Crystal; System; Theory; Remark; log10 θeq of the intact molecule at 250 °C, neglecting reactions
amorphous SiO2 with 4.1 OH per nm²; "tetraisopropoxohafnium adsorbed on a full inhibitor layer of acetic acid (bound by AcOH + OH* → C2H3O2* + H2O; 3.4 per nm²), less one molecule per cell,, 1.45 nm² cell, gas at 10 Pa"; transition-state theory on ωB97M-V//r²SCAN+rVV10; "not checked against measurements; one patch of a glass that a learned potential made; the slab has a lower form; with estimated vibrations"; -0.1
amorphous Si₃N₄ with surface densities of 4.3 NH₂ and 4.3 NH per nm²; "HfCl4 adsorbed on a full inhibitor layer of butanoic acid (bound by nPrCOOH + NH2* → C4H7O2* + NH3; 4.3 per nm²), 1.16 nm² periodic slab, gas held at 10 Pa"; transition-state theory on rev-vdW-DF2//r²SCAN+rVV10; "not checked against measurements; one patch of a glass that a learned potential made; the slab has a lower form; with estimated vibrations"; -6.2